At the LDA level, wurtzite AlN with B on 4.17% of the cation sites (stress-free, one quasi-random Al46B2N48 cell, uniform polarization reversal through the layered hexagonal structure) (remark: not checked against measurements) shows a polarisation switching barrier of 223.7 meV per formula unit and an energy of the switched state relative to the initial state, with the dopant sites unchanged of 0.0 meV per formula unit. At the r²SCAN level, Ca-doped polar orthorhombic HfO2 (Pca2₁) with Ca on 3.12% of cation sites and charge-compensating vacancies on 1.56% of O sites (-2% biaxially strained (001) film, disorder represented by a single Hf31CaO63 SQS, concerted polarization flip along the tetragonal pathway) (remark: not checked against measurements) shows a polarisation switching barrier of 69.7 meV per formula unit, an energy of the switched state relative to the initial state, with the dopant sites unchanged of 21.0 meV per formula unit and a spontaneous polarisation along c, taken as half the switched charge of 53.8 μC/cm². At the HSE06 on r2SCAN+rVV10 geometries level, magnesium-doped wurtzite ZnO (66.7% of cation sites) ((0001) film, -3% biaxial strain, Mg32Zn16O48 SQS cell, homogeneous polarization switching via the h-BN-like structure) (remark: not checked against measurements) shows a polarisation switching barrier of 265.9 meV per formula unit. According to PBEsol, Y-doped polar orthorhombic Hf0.5Zr0.5O2 (Pca2₁) with Y on 6.25% of cation sites and charge-compensating vacancies on 1.56% of O sites ((111) epitaxial film, biaxial strain of +1%, alloy modelled by one Hf15Zr15Y2O63 SQS, spatially uniform switching by oxygen transit through the metal planes, via Pbcm) (remark: not checked against measurements) has a polarisation switching barrier of 154.8 meV per formula unit, an energy of the switched state relative to the initial state, with the dopant sites unchanged of 0.0 meV per formula unit and a spontaneous polarisation along c, taken as half the switched charge of 67.6 μC/cm². According to r²SCAN, Al-doped polar orthorhombic ZrO2 (Pca2₁) with Al on 12.5% of cation sites and charge-compensating vacancies on 3.12% of O sites (zero stress, single Zr28Al4O62 SQS, lowest-energy unconstrained switching path found, 32 f.u. reversed) (remark: not checked against measurements; the polar phase is strongly distorted) has a polarisation switching barrier of 97.4 meV per formula unit. At the r2SCAN+rVV10 level, indium-doped wurtzite Al0.67Sc0.33N (12.5% of cation sites) (zero stress, single Al26Sc16In6N48 SQS, lowest-energy unconstrained switching path found, 48 f.u. reversed) (remark: not checked against measurements) shows a polarisation switching barrier of 76.3 meV per formula unit. At the PBEsol level, P6_3mc AlN ((0001) film under +2% biaxial strain, lowest of the unconstrained polarization-reversal paths found, 48 f.u. reversed) (remark: not checked against measurements) shows a polarisation switching barrier of 84.0 meV per formula unit. According to HSE06 on r2SCAN+rVV10 geometries, boron-doped wurtzite AlN (8.33% of cation sites) ((0001) film, +1% biaxial strain, Al44B4N48 SQS cell, homogeneous polarization switching via the h-BN-like structure) (remark: not checked against measurements) has a polarisation switching barrier of 338.1 meV per formula unit. According to r2SCAN+rVV10, polar orthorhombic (Pca21) Hf0.5Zr0.5O2 with La on 6.25% of the cation sites and compensating vacancies on 1.56% of the O sites ((111) film at +2% biaxial strain, one quasi-random Hf15Zr15La2O63 cell, lowest unconstrained path found for polarization reversal in 32 formula units) (remark: not checked against measurements) has a polarisation switching barrier of 17.8 meV per formula unit. According to r2SCAN+rVV10, indium-doped wurtzite AlN (33.3% of cation sites) ((0001) film, -3% biaxial strain, Al32In16N48 SQS cell, homogeneous polarization switching via the h-BN-like structure) (remark: not checked against measurements) has a polarisation switching barrier of 691.9 meV per formula unit, an energy of the switched state relative to the initial state, with the dopant sites unchanged of -0.2 meV per formula unit and a spontaneous polarisation along c, taken as half the switched charge of 140.0 μC/cm². At the r2SCAN+rVV10 level, gadolinium-doped wurtzite AlN (33.3% of cation sites) ((0001) film, +1% biaxial strain, Al32Gd16N48 SQS cell, homogeneous polarization switching via the h-BN-like structure) (remark: not checked against measurements) shows a polarisation switching barrier of 325.3 meV per formula unit and an energy of the switched state relative to the initial state, with the dopant sites unchanged of 1.7 meV per formula unit. At the r²SCAN level, polar orthorhombic (Pca21) ZrO2 with Al on 12.5% of the cation sites and Nb on 12.5% of the cation sites (stress-free, one quasi-random Zr24Al4Nb4O64 cell, lowest unconstrained path found for polarization reversal in 32 formula units) (remark: not checked against measurements) shows a polarisation switching barrier of 4.3 meV per formula unit.